Computed values

According to Hartree-Fock+SOC, KIrTe2 (space group P-3m1) has a V/N of 30.5 Å³ per atom.

At the PBEsol level, La3VSb5 (space group P63/mcm) shows a volumetric mass density of 7.542 g/cm^3, an average nearest-neighbor distance of 2.977 angstrom, a unit-cell edge length a of 9.341 angstrom, a unit cell dimension c of 6.273 angstrom and an average distance from the V site to its 8 nearest neighbors of 2.865 angstrom.

According to PBEsol, Li2PdSe2 (space group Cmc21) (remark: doubtful: the gap is so narrow that the bands may be inverted) has an effective mass of electrons of 0.49 m₀.

At the rev-vdW-DF2 level, Hg2SO4 (space group P2/c) (-2.4% uniaxial strain along [010]) shows a calculated band gap of 1.80 eV.